First-principles data

beta′-AlNi2Ti; PW91; ΔEf: -0.63 eV per atom
kyanite (Al2SiO5), +3% uniaxial strain along [001]; PBEsol; harmonic average of the effective mass of holes over crystal directions: 2.360 m_0; strain-induced change in total energy: 7.228 meV/atom; longitudinal stress in uniaxial tension (+) or compression (−): 8.556 GPa